Calculated properties

1. stannic sulfide, nanosheet, +2% biaxial strain in its plane: r2SCAN electron affinity (EA) 5.26 eV
2. TiSn3Se8, nanosheet, +0.75% uniaxial strain in its plane, at right angles to a shortest lattice vector: r2SCAN+D3(BJ) electron affinity (EA) 5.89 eV
3. Sn4Se3Te, nanosheet: LDA electron affinity (EA) 3.69 eV
4. Ga4TeSeS2, nanosheet, +1.5% uniaxial strain along a shortest lattice vector: LDA (remark: doubtful) electron affinity (EA) 4.34 eV